Q: What does PBEsol+DMFT at 600 K with a fixed double counting, paramagnetic give for MnNi₃Ge₂ (space group P2₁/m, #11) (double counting: fixed, bands: pbesol, kelvin: 600)?
A: The gap in the paramagnetic DMFT spectral function is 0.0 eV, the largest persistent on-site moment along one axis in the paramagnetic DMFT solution is 3.14 μ_B and the max. local √⟨m_z²⟩ (DMFT) is 3.38 μ_B.

Q: What does PBEsol+DMFT at 600 K with a fixed double counting, paramagnetic give for Ca5Ni3 (space group C2/m) (double counting: fixed, bands: pbesol, kelvin: 600)?
A: The gap in the paramagnetic DMFT spectral function is 0.0 eV, the DFT+DMFT mass enhancement factor is 1.10, the Sommerfeld coefficient γ per formula unit from DMFT is 11.3 mJ/(mol K²), the largest persistent on-site moment along one axis in the paramagnetic DMFT solution is 0.00 μ_B and the max. local √⟨m_z²⟩ (DMFT) is 0.87 μ_B.

Q: What does PBEsol+DMFT at 600 K with a fixed double counting, paramagnetic give for Ta₃Al₂C (space group P4₁32, #213)?
A: The gap in the paramagnetic DMFT spectral function is 0.0 eV, the DFT+DMFT mass enhancement factor is 1.06, the Sommerfeld coefficient γ per formula unit from DMFT is 3.9 mJ/(mol K²), the max. local √⟨m_z²⟩ (DMFT) is 1.66 μ_B and the largest persistent on-site moment along one axis in the paramagnetic DMFT solution is 0.07 μ_B.

Task: estimate the r2SCAN+DMFT at 600 K with a fixed double counting, paramagnetic result for ScCoSn (space group Pnma, #62).
Answer: gap in the paramagnetic DMFT spectral function 0.0 eV, DFT+DMFT mass enhancement factor 1.42, Sommerfeld coefficient γ per formula unit from DMFT 4.8 mJ/(mol K²), max. local √⟨m_z²⟩ (DMFT) 1.43 μ_B and largest persistent on-site moment along one axis in the paramagnetic DMFT solution 0.26 μ_B